Calculated properties

According to HSE06 + Boltzmann transport with a constant mean free path, tetragonal YNi2Ge2 [I4/mmm, #139] (r2SCAN structure) (remark: the same calculation in r2SCAN missed its lab check) has a weak-field ordinary Hall coefficient at 295 K with the magnetic field along the a axis of 0.768 ×10⁻¹⁰ m³/C, an ordinary weak-field Hall coefficient at 295 K with the field along the c axis (negative for electron-like carriers) of -1.05 ×10⁻¹⁰ m³/C and an ordinary Hall coefficient R0 in the weak-field limit at 295 K, averaged over directions (negative for electron-like carriers) of 0.160 ×10⁻¹⁰ m³/C.
According to HSE06, an In monovacancy in c-In2O3 (charge 0, spin 1/2, on the In site with 6 O at a mean 2.19 Å, about C2 symmetry, nucleus: In with 5 O at 2.05 to 2.21 Å, 3.16 Å from the atom with the most spin, mean of 2 alike) (remark: the isotropic part lacks core polarization) has a smallest-magnitude principal value of the ¹¹⁵In hyperfine tensor of -6.48 MHz, an intermediate-magnitude principal value of the ¹¹⁵In hyperfine tensor of -7.46 MHz and a largest-magnitude principal value of the ¹¹⁵In hyperfine tensor of -7.63 MHz.
According to DD-PBE0 on HSE06 geometries, La on Hf's site next to a vacancy of O in monoclinic HfO2 [P21/c] (charge 0, spin 1/2, on the O site with 3 Hf at a mean 2.08 Å, about C1 symmetry, nucleus: La with 7 O at 2.23 to 3.13 Å, part of the defect, 3.74 Å from the atom with the most spin) has an integrated spin magnetization in the atom's Voronoi volume of 0.202 electrons.
At the PBEsol (partly with r²SCAN force constants) + T-matrix and Boltzmann transport level, Y at the C position in 4H-SiC [P6_3mc, #186] (4H polytype, quasi-cubic (k) C site, charge +2, 1 unpaired electron, Y relaxed off the site, no free-carrier scattering, 1e20 defects/cm³, averaged over directions) (remark: the same calculation in r2SCAN missed its lab check on dopants that give free carriers; the defect's scattering is probably a little low; leaves out scattering by the defect's spin or reorientation; from a small supercell, whose images affect the defect strongly) shows a lattice thermal conductivity reduction at 300 K of 76 % and an additional thermal resistivity at 300 K of 7.6 m K/kW.
At the ωB97M-V/SMD//B3LYP-D4 with no outer waters level, the aqueous conversion of [Zn(C2H3N4)(H2O)5]⁺ (octahedral, singlet, ligand bound by 1 ring N) to [Zn(C2H4N4)(OH)(H2O)2]⁺ (tetrahedral, singlet, ligand bound by 1 ring N, protonated at ring N) (balanced by liquid water; ligand, in any protonation state: 3-amino-1,2,4-triazole) (remark: not checked against measurements) shows a standard free energy change ΔG° at 25 °C of -10.5 kJ/mol.
According to r²SCAN+rVV10, La-substituted wurtzite Al0.75Sc0.25N (8.33% cation-site substitution) ((0001) film at +3% biaxial strain, one quasi-random Al32Sc12La4N48 cell) (remark: not checked against measurements) has a vL along c at constant D of 8.07 km/s.
At the r²SCAN level, an O atom (bonded to 2 Ga and 1 Zn; to 1 In, 2 Ga and 1 Zn without the defect; 3.44 Å from the defect) at interstitial H (charge -1; as a hydroxyl; nearest metals Ga at 2.5 Å, Zn at 2.6 Å, Zn at 2.7 Å, In at 2.7 Å and Zn at 2.8 Å) in amorphous phase of InGaZnO4 (270 K/ps quench) (remark: such values missed their lab check; a learned potential made the glass; it may ionize in a larger cell; metals trap two of the electrons, and in HSE06 such forms are almost never as stable as charge +1; includes a lasting rearrangement of the glass) shows a ¹⁷O quadrupolar coupling constant C_Q of 3.39 MHz and an electric field gradient asymmetry parameter of 0.40.
According to TASK, a dangling bond on Si back-bonded to one Ge, one O and one Si near the interface between SiO2 and Si0.5Ge0.5(001) strained to the Si lattice (0.7 Å into the Si0.5Ge0.5 from interface 2) (remark: one site in one model; one charge is only metastable; the same calculation in HSE06 failed its lab check on Si and SiC) has an ε(+1/0) − E_VBM, Si0.5Ge0.5 of -0.09 eV and an ε(0/-1) − E_VBM, Si0.5Ge0.5 of 0.89 eV.